{"compound": "ScHfMn4", "space_group": "F-43m", "method": "DFT (PBE)", "DOS near E_F (about ±0.2 eV) [states/eV per atom]": 1.078, "spin polarisation near the Fermi level [%]": 45.59, "largest on-site spin moment [Bohr magnetons]": 0.703}
{"compound": "Zr2AlC MAX phase", "space_group": "P63/mmc", "method": "LAK", "DOS near E_F (about ±0.2 eV) [states/eV per atom]": 0.304}
{"compound": "Ba2Si3Ge", "space_group": "#44", "method": "LDA+SOC", "DOS near E_F (about ±0.2 eV) [states/eV per atom]": 0.320}
{"compound": "ZrTiSi2", "space_group": "Pmc21", "system": "+2% uniaxial strain along [001], other dimensions held", "method": "DFT (PBEsol)", "DOS near E_F (about ±0.2 eV) [states/eV per atom]": 0.311, "ΔE vs. the undeformed cell [meV/atom]": 4.346, "σ_uniaxial (tensile > 0) [GPa]": 4.381}
{"compound": "Co6PdNi", "space_group": "#6", "method": "LAK", "DOS near E_F (about ±0.2 eV) [states/eV per atom]": 0.735, "spin polarisation near the Fermi level [%]": -65.32, "largest on-site spin moment [Bohr magnetons]": 2.070}
{"compound": "HfAgGa2", "space_group": "P4/mmm", "system": "+1.5% biaxial strain in the (001) plane", "method": "DFT (PBE)", "DOS near E_F (about ±0.2 eV) [states/eV per atom]": 0.341, "average electron speed at the Fermi level [10⁵ m/s]": 6.843, "ΔE vs. the undeformed cell [meV/atom]": 3.668, "⟨σ_∥⟩ (tension positive) [GPa]": 2.119}
{"compound": "NbMoS3Se", "system": "nanosheet, +1.5% uniaxial strain along a shortest lattice vector, other dimensions held", "method": "r²SCAN+rVV10", "DOS near E_F (about ±0.2 eV) [states/eV per atom]": 0.400}
{"compound": "HfTiMo2", "space_group": "#10", "method": "DFT (r2SCAN)", "DOS near E_F (about ±0.2 eV) [states/eV per atom]": 1.043}